Computed values

At the r2SCAN meta-GGA level, As4 Hf1 Ni2 Pd2 Ti2 (Pm) shows a number of 4d electrons per palladium atom in filled states of 9.2, a band center ε_4d − E_F of occupied Pd states of -3.86 eV, a number of 4s electrons per arsenic atom in filled states of 1.6, a band center ε_4s − E_F of occupied As states of -12.24 eV, a number of 4p electrons per arsenic atom in filled states of 3.8 and a band center ε_4p − E_F of occupied As states of -4.38 eV.